DFT results

r²SCAN, from the Fermi surface predicts that O9SnW3 [P6/mmm, No. 191] has a mean plasma frequency of 4.39 eV.
DFT (LDA) predicts that Hf5SbTe4 [Amm2, No. 38] has a net moment of 0.00 μB/atom.
DFT-r2SCAN predicts that ZrNb2 [P-3m1] has an energy of formation of 0.07 eV/atom.
r²SCAN+rVV10 predicts that Br2HgI3La [Pm, No. 6] has a holes' distance to the next band at their edge of 0.09 eV, an electrons' least distance to the next band, among the states near their edge of 0.39 eV, a holes' least distance to the next band, among the states near their edge of 0.00 eV, a distance from the electrons' edge to the other spin's of 0.00 eV, a distance from the holes' edge to the other spin's of 0.00 eV and a mean electron mass within the layers of 0.50 mₑ.
r²SCAN+rVV10 predicts that K2PtCl6-type rubidium hexachlorozirconate has a density of 3.10 g/cm³, an energy above competing phases of -133 meV/atom and a cohesive energy of 4.07 eV/atom. In experiments on it, the density is 2.94 g/cm³ (298 K).
DFT-r2SCAN predicts that CuIr4Re3 [P-6m2, No. 187] has a density of 20.50 g/cm³, an energy above competing phases of 99 meV/atom, a cohesive energy of 7.03 eV/atom and a states at Fermi level of 0.65 per eV per atom.
PET-OMat, anharmonic (SCPH), on a structure that the potential relaxed and DFT didn't gives HN3Sr3Th [Pm-3m, No. 221] (temperature: 300) a lowest static frequency in the superlattice at 300 K by SCPH in a learned potential of -80 cm⁻¹, a static frequency of the softest mode that doubles the cell at 300 K by SCPH in a learned potential of -42 cm⁻¹, a static frequency of the lowest optical mode at Γ, if it's polar, at 300 K by SCPH in a learned potential of -80 cm⁻¹ and an anharmonicity σ at 300 K by SCPH in a learned potential of 0.63.
DFT-r2SCAN predicts that Ge3Hg3O17Si5 [P1, No. 1] has a density of 4.47 g/cm³, an energy above competing phases of 34 meV/atom and a cohesive energy of 5.23 eV/atom.
r²SCAN+rVV10 gives AgZr2(PO4)3 [R-3c] a net moment of 0.00 μB/atom.
DFT-r2SCAN predicts that BaTl2 [P63/mmc] has a net moment of 0.00 μB/atom.
r²SCAN, from the optical spectrum predicts that CaIn6Sn2 [Fmmm, No. 69] has a plasma energy of the free electrons of 6.55 eV.
DFT-PBEsol gives AsLi6Si [P4/mmm, No. 123] a phonon-limited resistivity at 300 K along the best direction of 17.47 μΩ cm, a ratio of the highest to the lowest resistivity by direction of 1.56, a phonon-limited resistivity at 77 K by Ziman's formula of 2.35 μΩ cm, a rise of the phonon-limited resistivity with temperature at 300 K of 0.40 % per K, a Drude lifetime of the electrons at 300 K of 16.2 fs and a plasma energy in PBEsol of 3.90 eV.
r²SCAN+D4, from the optical spectrum gives NiAs-type zirconium monotelluride a plasma energy of the free electrons of 2.80 eV.
a calculation of effective masses (r²SCAN on HSE06's structure, without spin-orbit coupling) predicts that MgB2C2 [Cmce] has a mean hole mass of 0.64 mₑ, a density-of-states mass of the electrons of 1.25 mₑ, an electron mass in the lightest direction of 0.30 mₑ, an electron mass in the heaviest direction of 1.26 mₑ, an electrons' distance to the next band at their edge of 0.01 eV and a density-of-states mass of the holes of 1.52 mₑ.
DFT-HSE06 gives NaLiSnTeO6 [R3] a net moment of 0.00 μB/atom.
DFT-r2SCAN gives scheelite-type lithium yttrium tungstate [I-4, No. 82] a net moment of 0.00 μB/atom.